Calculated properties

* nitrogen substituting for oxygen in amorphous indium zinc oxide with In:Zn = 1:1, at an O site originally bonded to Zn at 1.96 Å, In at 2.09 Å, In at 2.14 Å, Zn at 2.22 Å, Fermi level at the conduction band minimum, against ½N2 and ½O2: HISS (remark: a learned potential made the glass; not checked against measurements, and a related check on crystals missed; a single hole may be bound too weakly; one site in one model) formation energy of the defect in the 0 charge state 4.64 eV
* the gas-phase reaction W(NEtMe)5 → W(NHMe)(NEtMe)4 + C2H4: transition-state theory on r2SCAN-D4//PBE0-D3(BJ) (remark: not checked against measurements) log10 of the high-pressure-limit rate constant in s⁻¹ at 200 °C -11.9, log10 of the high-pressure-limit rate constant in s⁻¹ at 300 °C -7.5, log10 of the high-pressure-limit rate constant in s⁻¹ at 400 °C -4.4
* zinc-blende Si0.5Ge0.5, iron at the silicon position (FeSi), atomically ordered alloy, net magnetization 4 μB/cell (q = 0), 5 μB/cell (q = -1): DFT-HSE06 (remark: the spin is unsure) transition level ε(-1/0) measured from the VBM 0.19 eV, transition level ε(-1/0) measured down from the CBM 0.90 eV
* Zr(NMe2)4 adsorbed on Ge(100)-(2×1), with one Cl on each dimer atom, coverage 0.78 per nm², intact: HSE06-D3//r2SCAN+rVV10 (remark: not checked against measurements; the gap nearly closes, so it's sensitive to the cell and method; at best metastable, as a reacted form is lower in r2SCAN+rVV10) adsorption energy (negative if bound) -0.66 eV
* gaseous BCl, name: boron monochloride: binary-encounter-Bethe (BEB) theory on Hartree-Fock orbitals with an ωB97M-V threshold (remark: not checked against measurements) maximum total electron ionization cross section σ_max 5.01 Å², electron kinetic energy at the ionisation cross-section peak (E_peak) 68 eV
* gaseous GaS, name: gallium monosulfide: PBE0-D3(BJ)//ωB97X-D3(BJ) (remark: not checked against measurements) ionization energy without geometry relaxation 9.30 eV, IP_ad 8.94 eV, electron affinity at the fixed neutral geometry 2.61 eV, VDE of the anion 2.66 eV
* pristine Mo(110), Ta atom (bonded to 5 Cl, and to 2 Mo of the surface) of intact adsorbed TaCl5, coverage 0.89 × 10¹⁴ cm⁻²: RPBE ΔSCF on r2SCAN+rVV10 geometries (remark: its lab check passed, but had no case like this; its calibration, in a metal, may not carry over; at best metastable, as a reacted form is lower; less sure for a transition metal in a compound) binding energy E_b of the tantalum 4f7/2 level with respect to the Fermi energy after calibration to one experimental line 23.51 eV
* gaseous IrH2Cl3: ωB97M-V//ωB97X-D3(BJ) (remark: a species has a lower, rearranged form) lowest-energy spin multiplicity 1
* one P atom on free-standing monolayer h-BN with a divacancy: r2SCAN+rVV10 (remark: r2SCAN+rVV10 missed the one such barrier measured; the atom falls into the opening, which then holds it; a hop in from further out wasn't calculated; leaving the opening costs more) penetration barrier through the sheet from the landing site 0.00 eV
* the reaction CH3OH* + F* → CH3O* + HF* on Ir(111): optB88-vdW//rev-vdW-DF2 (remark: the same calculation in rev-vdW-DF2 missed its lab check; a lower minimum lies just before the saddle; the top lies below the separated reactants or products) barrier height from the separately adsorbed reactants 0.22 eV
* the reaction 1/2 [CoCl2]2(g) + 6 SiH3Cl(g) → CoSi2(s) + 4 SiCl2(g) + 9 H2(g): optB88-vdW//rev-vdW-DF2 (remark: this method missed its lab check, putting depositions too far uphill) reaction energy without zero-point or thermal corrections 1.71 eV, Gibbs free energy of reaction at 200 °C and 1 bar partial pressure of each gas -2.27 eV, Gibbs free energy of reaction at 300 °C and 1 bar partial pressure of each gas -3.00 eV, Gibbs free energy of reaction at 400 °C and 1 bar partial pressure of each gas -3.74 eV
* amorphous In-Ga-Zn oxide (In:Ga:Zn = 4:2:3), O atom (bonded to 3 In; 3.31 Å from the defect) at an O vacancy (charge 0; the missing O was bonded to 3 In; nearest metals In at 1.5 Å, In at 2.1 Å, In at 2.5 Å, Zn at 2.8 Å and Zn at 3.3 Å): DFT-r2SCAN (remark: such values missed their lab check; a learned potential made the glass) ¹⁷O quadrupolar coupling constant C_Q 4.45 MHz, quadrupolar asymmetry parameter η_Q 0.78
* the gas-phase dissociation POBr3⁺ → PBr3 + O⁺: ωB97M-V//ωB97X-D3(BJ) (remark: not checked against measurements) dissociation energy D_0 8.26 eV
* amorphous Ga-Zn oxide (Ga:Zn = 1:5), O vacancy (charge +1; the missing O was bonded to 1 Ga and 3 Zn; nearest metals Ga at 1.5 Å, Zn at 1.9 Å, Zn at 2.2 Å, Zn at 2.3 Å and Zn at 3.4 Å): DFT-HSE06 (remark: not checked against measurements; a learned potential made the glass) energy with respect to the mean of the two adjacent charge states (positive means this state is never stable) 0.65 eV
* OH/H2O-terminated AlN(0001) (3:1 ratio, all surface Al atoms capped), band of the O-H stretch of hydrogen-bonded OH bonded to Al (one mode per cell), cell area 1.0 nm²: DFT-PBEsol (remark: the slab has an unscreened polarization field) mean length of the bonds involved in the stretch 0.985 Å
* near-interface N dangling bond in Al2O3/Al0.25Ga0.75N(0001) with two N-Ga back bonds and one N-Al back bond, 1.1 Å into the Al0.25Ga0.75N from interface 2, the N face, (000-1), of Al0.25Ga0.75N against Al2O3, total charge 0, reaction: N-H + H′2 → N-H′ + HH′: HISS (remark: one path at one site in one model; not checked against measurements) energy barrier from the initial state to the transition state 2.92 eV, energy of the transition state relative to the final state 2.92 eV, energy difference between final and initial states, E_f − E_i 0.00 eV